[SCAN] Os2In2O7 [Fd-3m, #227]: magnetization M = 0.36 μ_B/atom
[PBE+U] CuBe3O4 [Amm2, #38]: magnetization M = 0.12 μ_B/atom
[DFT (PBEsol)] GaAu2Gd2P [P-6m2, #187], at 2 GPa: magnetization M = 2.37 μ_B/atom
[LAK] CrWNb2N4 [Fmm2, #42]: magnetization M = 0.22 μ_B/atom
[r2SCAN meta-GGA] SrPb2Cr3O9 [Fmm2]: magnetization M = 0.00 μ_B/atom
[DFT (PBEsol)] Ni2Co5SiGe3 [P-6m2, #187], at 12 GPa: magnetization M = 0.15 μ_B/atom
[DFT (PBEsol)] potassium tetraoxoruthenate(VII) (KRuO4) [I41/a, #88], +4.5% biaxial strain in the (110) plane: magnetization M = 0.17 μ_B/atom
[DFT-LDA] Fe2PtNi [Pmmm]: magnetization M = 1.56 μ_B/atom
[DFT (PBE)] Ni3CdO4 [Pm-3m, #221], +1% uniaxial strain along [111] (remark: doubtful): magnetization M = 0.74 μ_B/atom
[DFT (PBEsol)] Ru2CaPbO6 [I-42m, #121]: magnetization M = 0.21 μ_B/atom
[DFT (PBE)] ZrHfCr2N4 [Cmmm, #65], -4.5% biaxial strain in the (001) plane, other dimensions held: magnetization M = 0.66 μ_B/atom
[revPBE] Cr3FeAs4 [P2/m]: magnetization M = 1.03 μ_B/atom
[DFT (PBEsol)] Cs2CoSe2 [Ibam], +0.8% biaxial strain in the (100) plane (remark: not the ground state): magnetization M = 0.60 μ_B/atom
[DFT (PBE)] Sn2Fe3La [P6/mmm, #191], +1.6% biaxial strain in the (0001) plane, other dimensions held: magnetization M = 1.04 μ_B/atom
[DFT-LDA] vanadium(IV) oxide (VO2) [Pmc21, #26], +4.5% biaxial strain in the (001) plane (remark: not the ground state): magnetization M = 0.00 μ_B/atom
[HSE06 hybrid DFT] Mn2P2S3Se3 [R3, #146], +1% biaxial strain in the (0001) plane: magnetization M = 0.00 μ_B/atom